Computed values

Task: estimate the r²SCAN result for Zr₆OS [R3̄, rhombohedral].
Answer: elastic constant (C15) 13.7 GPa

Q: What does r2SCAN+U give for Sr₃FeSbO₇ [I4mm, tetragonal]?
A: The elastic constant (C11) is 259 GPa, the elastic constant (C12) is 70.2 GPa, the elastic constant (C13) is 74.9 GPa, the elastic constant (C33) is 151 GPa, the elastic constant (C44) is 62.1 GPa and the elastic constant (C66) is 83.3 GPa.

Task: estimate the r²SCAN result for Ca2Ir2Ga [Immm].
Answer: elastic constant (C11) 172 GPa, elastic constant (C12) 110 GPa, elastic constant (C13) 51.3 GPa, elastic constant (C22) 217 GPa, elastic constant (C23) 53.0 GPa and elastic constant (C33) 132 GPa

Q: What does r²SCAN give for Ba₃Ga₂Al₂ [Immm, orthorhombic]?
A: The elastic constant (C11) is 74.1 GPa, the elastic constant (C12) is 11.3 GPa, the elastic constant (C13) is 9.0 GPa, the elastic constant (C22) is 52.4 GPa, the elastic constant (C23) is 26.3 GPa and the elastic constant (C33) is 35.9 GPa.

Task: estimate the r2SCAN+rVV10 result for C₉H₆Cu₃O₉ [P2₁/m, monoclinic].
Answer: elastic constant (C11) 39.2 GPa, elastic constant (C12) 18.6 GPa, elastic constant (C13) 43.3 GPa, elastic constant (C22) 148 GPa, elastic constant (C23) 15.7 GPa and elastic constant (C33) 132 GPa

Q: What does r²SCAN give for LuNi [Pnma]?
A: The elastic constant (C44) is 44.5 GPa, the elastic constant (C55) is 35.3 GPa and the elastic constant (C66) is 37.0 GPa.

Q: What does r²SCAN give for BaP₂TeO₈ [C2/m, monoclinic]?
A: The elastic constant (C46) is -14.4 GPa.

Q: What does r²SCAN give for Au₃Al [C2/m, monoclinic]?
A: The elastic constant (C11) is 156 GPa, the elastic constant (C12) is 111 GPa, the elastic constant (C13) is 121 GPa, the elastic constant (C22) is 150 GPa, the elastic constant (C23) is 143 GPa and the elastic constant (C33) is 157 GPa.